First-principles data

compound; space group; method; volume V after geometry optimisation with a machine-learned force field [Å³/atom]; formation energy ΔEf with structures relaxed and evaluated by a machine-learned interatomic potential [eV/atom]; energy relative to competing phases from a machine-learning potential at its own optimized geometries [meV per atom]
LiRhPtAs; P4/nmm, No. 129; the learned potential PET-MAD, at its own relaxed structure and not DFT's; 13.55; -0.522; 104